First-principles data

According to B3LYP-D4/C-PCM with no outer waters, the monocation [Zn(NH₃)₃(OH)]⁺ in water solution (tetrahedral, singlet) has a shortest bond length from Zn to ammonia of 2.070 Å, a longest bond length from Zn to ammonia of 2.075 Å and a length of the Zn–O(H) bond of 1.929 Å.